Simulation summary

| Compound | Space group | System | Theory | Calculated band gap [eV] |
|---|---|---|---|---|
| Li5TaO5 | C2/m | -0.8% uniaxial strain along [100] | HSE06 | 5.2 |
| Al3Ga2In3N8 | P3m1, No. 156 | uniaxially strained by +2.4% along [11-20] | PBE | 0.5 |